Calculations on intermetallic NaIn2Ga (#123) with r²SCAN+rVV10 yield a volume of 22.5 Å³ per atom.

Calculations on Ba2ZnOsO6 (Fm-3m) with r²SCAN, with independent particles yield a film's extinction coefficient k at 365 nm of 0.96 and a film's refractive index n at 365 nm of 2.48.

With r²SCAN, for the best-conducting or the mean polarisation, we obtain for SrCuGe3 (I4mm) an energy of the lowest plasmon for the best-conducting or the mean polarisation of 14.17 eV.

Calculations on the barium manganese iron oxide BaMn2Fe4O11 (#194) with r²SCAN+U yield a largest atomic moment of 3.95 μB, a magnetisation of 0.24 T and a lead of parallel spins over the best other order of -99 meV per magnetic atom.

Calculations on the scandium indium sulfide Sc2InS (#166) with linear response in r²SCAN yield an electron-phonon coupling λ of 0.32.

With DFT (r2SCAN), we obtain for the magnesium zinc phosphide Mg2ZnP2 (#156) a shear modulus of 34 GPa and a Young's modulus of 89 GPa.

Calculations on intermetallic LiCaPd (#62) with DFT (r2SCAN) yield a bulk modulus of 42 GPa.

Calculations on cobalt distannide (#140) with DFT (r2SCAN) yield a mean ε2 of the transitions between bands from 800 to 2500 nm of 38.9, a mean absorption of a small sphere in water from 700 to 1350 nm of 3.8 μm² per μm³ and a mean absorption of a small sphere in water from 400 to 700 nm of 8.7 μm² per μm³.

With HSE06 with spin-orbit coupling where it matters, averaged at 300 K, over all directions, we obtain for BeSnAsP (Cc) a mean hole mass in HSE06 of 0.296 mₑ.

Calculations on silver gallium oxide (#33) (temperature: 300, bands: hse06, carriers: holes, doping: 19) with perturbation theory (r²SCAN) yield an electronic permittivity, as AMSET was given it of 4.8.

With DFT (r2SCAN), we obtain for kyawthuite (bismuth antimonate) a formation energy of -1.51 eV per atom.

Calculations on intermetallic TaMo3 (#71) with DFT (r2SCAN) yield a calculated band gap of 0.00 eV.

Calculations on the potassium strontium niobium oxide KSrNb2O6 (#123) with DFT (r2SCAN) yield a shear modulus of 111 GPa and a Young's modulus of 279 GPa.

Calculations on the gadolinium rhodium aluminum silicide Gd2RhAl6Si4 (#166) with Meep, on r²SCAN yield a wire-grid extinction ratio at 365 nm of 31.7 dB and a wire-grid transmittance at 365 nm of 65 %.

With DFT (r2SCAN), we obtain for intermetallic MnPt5 (#123) a volume of 15.1 Å³ per atom.

With hybrid DFT (HSE06), we obtain for Ag2MgSiTe4 (#121) (temperature: 300) a lattice thermal conductivity along c at 300 K by the Boltzmann equation in HSE06 of 1.17 W/(m K).